DFT results

According to PBEsol at r2SCAN's lattice, N on the O site complexed with Ta on the Hf site in orthorhombic HfO2 (No. 29) (defect charge +1, O site with CN = 3, C1 point symmetry) has a d(N–Ta) at the defect of 1.987 Å.